First-principles data

Formula & Space group & Functional & Exciton radius in the hydrogenic Wannier-Mott model [angstrom] & Wannier-Mott exciton binding energy [eV] \\
\hline
Zn4BAsO4 & I-4 & the Wannier-Mott model (on r²SCAN's masses and permittivity) & 27.2 & 0.041 \\
BeGa₄As₄Te & R3m, No. 160 & the Wannier-Mott model (on r²SCAN's masses and permittivity) & 106.3 & 0.006 \\
CsIn2AsS2 & P-4m2 & the Wannier-Mott model (on r²SCAN's masses and permittivity) & 23.6 & 0.050 \\
SbTeI (antimony telluroiodide) & C2/m, No. 12 & the Wannier-Mott model (on r²SCAN's masses and permittivity) & 26.8 & 0.026 \\
BiBr₂Cl & Cmcm, No. 63 & the Wannier-Mott model (on r²SCAN's masses and permittivity) & 9.4 & 0.132 \\
RbAu (rubidium auride) & Fm-3m, No. 225 & the Wannier-Mott model (on r²SCAN's masses and permittivity) & 8.9 & 0.212 \\
Mg₃SbCl₃ & Pm-3m, No. 221 & the Wannier-Mott model (on r²SCAN's masses and permittivity) & 12.8 & 0.128 \\
Zn₃O₂S & Cmc2₁, No. 36 & the Wannier-Mott model (on r²SCAN's masses and permittivity) & 18.1 & 0.081 \\